compound  space group  case  functional  result
Sn2Si5C  Cm  (010) surface plane, 5.8 Å thick  LDA  density of states N(E) averaged over approximately EF ± 0.2 eV 0.276 states/eV per atom
Ba2Cu3O5  Immm  (010) surface, 7.9 Å film  LDA  density of states N(E) averaged over approximately EF ± 0.2 eV 0.458 states/eV per atom
CaCo2As2  P4/nmm  (100) surface plane, 4.0 Å thick  PBEsol  density of states N(E) averaged over approximately EF ± 0.2 eV 0.908 states/eV per atom; spin polarisation in the vicinity of the Fermi level -34.80 %; highest spin moment of any atom 1.098 μB
HfZr2Rh3  -  (001) film, about 15 Å thick (on the ordered crystal's own axes), with Ir for the outermost Rh  optB86b-vdW  density of states N(E) averaged over approximately EF ± 0.2 eV 0.495 states/eV per atom
Ag5Cu2  C2/m  (100) surface plane, 14.2 Å thick  r2SCAN+D4  density of states N(E) averaged over approximately EF ± 0.2 eV 0.284 states/eV per atom
Ag3Cu2  P4/mmm  -  r2SCAN  density of states N(E) averaged over approximately EF ± 0.2 eV 0.281 states/eV per atom
CaPdNiP2  I-4m2  (100) surface plane, 8.0 Å thick  LDA  density of states N(E) averaged over approximately EF ± 0.2 eV 0.423 states/eV per atom
Zr3Ti2Ag  P4/mmm  -  vdW-DF2  density of states N(E) averaged over approximately EF ± 0.2 eV 1.241 states/eV per atom